At the HSE06 level, an Ag_Ta center in TaIrSi [Pnma] (25% Ag) shows an electronic DOS in a window of about ±0.4 eV centered on the Fermi energy of 0.363 states/eV per atom.
According to MVS, ScSb3Se4Te2 [Pm] has a directional harmonic mean hole mass ⟨1/mh*⟩⁻¹ of 0.267 mₑ.
According to HSE06, the (101) CoIn₂ surface [I4/mcm] (10.5 Å film) (remark: doubtful: it includes the strain energy of another functional's geometry) has a γ_surf of 0.86 J m-2.
At the r2SCAN level, Cr₄Al₅ [I4/mmm] (remark: doubtful) shows a G_VRH of 76.14 GPa, a Young's modulus (Voigt–Reuss–Hill average) of 172.2 GPa, a C11 of 186.7 GPa, a C12 of -23.75 GPa, a C13 of 54.14 GPa and a C33 of 169.8 GPa.
At the PBEsol level, Hf2ZrNi [P4/mmm] shows an electronic DOS in a window of about ±0.4 eV centered on the Fermi energy of 0.898 states/eV per atom.
According to HSE06, the (101̄0) La₂PdAl₆ surface [P3̄m1] (15.7 Å film) has a work function φ of 3.07 eV.
According to r2SCAN, the (010) surface of AgCuO2 [P21/c] (6.5 Å film) has an electron affinity χ of 5.14 eV.
At the r2SCAN level, RuMn₃S₆ [R3̄] (remark: not the ground state) shows an electronic DOS in a window of about ±0.4 eV centered on the Fermi energy of 0.426 states/eV per atom, a near-EF spin polarization of 86.77 % and a max. atomic spin moment ms of 3.925 Bohr magnetons.
According to AM05, Zr substituting for Ti in TiNiAl5 [R3m] (1 in 4) has an electronic DOS in a window of about ±0.4 eV centered on the Fermi energy of 0.523 states/eV per atom.
According to HISS, the (010) La₂CuSn₆ surface [Amm2] (6.7 Å film) (remark: doubtful: it includes the strain energy of another functional's geometry) has a γ_surf of 0.87 J m-2.
According to r2SCAN, the (110) RuNbO₄ surface [I4₁md] (9.6 Å film) has a γ_surf of 1.37 J m-2.
According to r2SCAN, a S_Te center in rock-salt GaTe (1 in 27) has a unit cell dimension a of 5.860 Å, an average distance from the dopant site to its 6 nearest neighbors of 2.854 Å and a volume change per atom of -0.416 %.
According to PBEsol, a neutral Gaᵢ center in In₅GaP₃As₃ [Pmm2] (24-atom cell, from the pure elements) (remark: doubtful) has a ΔEf of 2.01 eV.
According to MACE-MPA-0 (machine-learned potential), Pt₅Zn₃ [Cmmm] has a G_VRH of 64.63 GPa, a Young's modulus (Voigt–Reuss–Hill average) of 173.9 GPa and a Poisson's ratio (Hill) of 0.345.
At the PBEsol level, a Pb_Sc center in ScInGaN₃ [P3̄m1] (1 in 8) shows a substitution energy of 7.07 eV.
According to r2SCAN, ZrTaC₂ [P4/nmm] has an enthalpy of formation of -0.91 eV atom⁻¹.
At the r2SCAN level, the (100) surface of RuCo4Ni2 [I4mm] (5.0 Å film) shows a theoretical electronic band gap of 0.00 eV.
At the TM level, a neutral Si vacancy in TaNb2Si2 [P4/mbm] (30-atom cell) shows an electronic DOS in a window of about ±0.4 eV centered on the Fermi energy of 0.480 states/eV per atom.
At the AM05 level, an Ag_Ti center in TiCr₂ [Fd3̄m] (12.5% Ag) shows an electronic DOS in a window of about ±0.4 eV centered on the Fermi energy of 0.880 states/eV per atom.
According to LDA, a film, in (100) orientation, of Ni₃Ge (about 9 Å thick) has a theoretical electronic band gap of 0.00 eV.
At the HSE06 level, a neutral Va_F center (next to 2 Li and 2 Mn) in Li₂MnF₅ [C2/c] (32-atom cell) shows a theoretical largest gap near EF of 1.490 eV, a theoretical E_LUMO − E_HOMO of 0.128 eV, a total spin moment per cell of 1 Bohr magnetons and a max. atomic spin moment ms of 4.225 Bohr magnetons.
According to r²SCAN+rVV10, a sheet of HfTaSe [P4/nmm] (3 layers) has an electronic DOS in a window of about ±0.2 eV centered on the Fermi energy of 0.559 states/eV per atom.
According to HSE06, Te substituting for B (site 1 of 2) in Ga2AlB2As5 [Cm] (1 in 12) (remark: doubtful: it includes the strain energy of another functional's geometry) has a substitution energy of 2.55 eV.
According to HSEsol, the (100) surface of GdF3 [Pnma] (9.8 Å film) has a max. atomic spin moment ms of 6.934 Bohr magnetons.
At the HSE06 level, a neutral In_Al center (site 4 of 4) in ordered In₀.₂Al₀.₈P₀.₈Sb₀.₂ [R3m] (40-atom cell, from the pure elements) (remark: doubtful: it includes the strain energy of another functional's geometry) shows a ΔEf of 0.66 eV.
According to DD-r²SCANH, a Te_Cl center in Cs₂CaCl₂I₂ [I4/mmm] (1 in 10) (remark: doubtful) has a theoretical largest gap near EF of 3.200 eV.
At the r2SCAN level, a neutral Va_Au center (site 1 of 3) in ordered SrAu₂In₀.₅Ga₁.₅ [P4̄m2] (30-atom cell, from the pure elements) shows a ΔEf of 1.16 eV.
At the r2SCAN level, a neutral Sb interstitial in LaRhSb2 [C2/m] (32-atom cell) shows a max. displacement of host atoms of 1.169 Å.
At the HSE06 level, an Au_Ga center (site 1 of 2) in α′-Ga₂S₃ [Cc] (1 in 24) shows a substitution energy of 3.89 eV.
At the PET-OMat-S (machine-learned potential) level, Co₂Ge₃O₈ [C2/m] (remark: without LO-TO splitting) shows an ω_max(Γ) of 705 cm⁻¹.
According to PBEsol, the (100) CdSn₄Te₅ surface [I4/m] (19.7 Å film) has an electronic DOS in a window of about ±0.2 eV centered on the Fermi energy of 0.118 states/eV per atom.
At the PBEsol level, the (10-11) surface of Ni2CuGe4 [R-3m] (9.8 Å film) shows an electronic DOS in a window of about ±0.2 eV centered on the Fermi energy of 0.346 states/eV per atom.